Within r2SCAN, orthorhombic Ru₂Ti₃Al (Amm2) is found to have a density of 6.863 g/cm³, a mean distance to the nearest neighbour of 2.613 Å, a lattice constant a of 4.351 Å, a lattice constant b of 4.356 Å, a lattice constant c of 9.517 Å and a mean distance from Al to its 14 nearest neighbours of 2.887 Å.
tetragonal TaTi₅Rh₂ (P4̄m2) was studied in r2SCAN, where its density equals 8.200 g/cm³, its mean distance to the nearest neighbour equals 2.578 Å, its lattice constant a equals 5.031 Å, its lattice constant c equals 5.009 Å and its mean distance from the Ti site to its 14 nearest neighbours equals 2.919 Å.
monoclinic BePb₃Sn₂Te₆ (C2/m) was studied in r2SCAN, where its density equals 7.051 g/cm³, its mean distance to the nearest neighbour equals 2.932 Å, its lattice constant a equals 19.69 Å, its lattice constant b equals 4.537 Å, its lattice constant c equals 9.072 Å and its β of the conventional cell equals 108.3 °.
Within PBEsol, tetragonal PtLi₂In (P4/mmm) is found to have a density of 8.636 g/cm³, a mean distance to the nearest neighbour of 2.760 Å, a lattice constant a of 3.903 Å, a lattice constant c of 4.087 Å and a mean distance from the Li site to its 12 nearest neighbours of 2.804 Å.
trigonal HgB₂C₈P₈ (P3̄m1) was studied in r2SCAN+D3(BJ), where its density equals 2.077 g/cm³, its mean distance to the nearest neighbour equals 1.625 Å, its lattice constant a equals 8.851 Å, its lattice constant c equals 6.671 Å and its mean distance from the P site to its first shell of neighbours equals 1.561 Å.
trigonal Ru₄S₃OCl₄ (P3m1) was studied in rVV10, where its density equals 4.904 g/cm³, its mean distance to the nearest neighbour equals 2.281 Å, its lattice constant a equals 6.880 Å, its lattice constant c equals 5.438 Å and its mean distance from the Ru site to its first shell of neighbours equals 2.365 Å.
tetragonal Y₂NiGa (P4/mmm) was studied in PBEsol, where its density equals 6.263 g/cm³, its mean distance to the nearest neighbour equals 2.942 Å, its lattice constant a equals 3.403 Å, its lattice constant c equals 7.013 Å and its mean distance from the Ga site to its 14 nearest neighbours equals 3.218 Å.
rhombohedral Sc₄SSe₃Te₂ (R3m) was studied in r2SCAN+D3(BJ), where its density equals 4.595 g/cm³, its mean distance to the nearest neighbour equals 2.688 Å, its lattice constant a equals 3.922 Å, its lattice constant c equals 57.28 Å and its mean distance from the Sc site to its first shell of neighbours equals 2.703 Å.